Calculated properties

| compound | symmetry | system | method | surface energy [J/m2] |
|---|---|---|---|---|
| Zr4NbGe3 | I4/mcm | (110) surface plane | r2SCAN meta-GGA | 1.89 |
| Li2AuAl | F-43m | (331) surface plane | r2SCAN meta-GGA | 0.93 |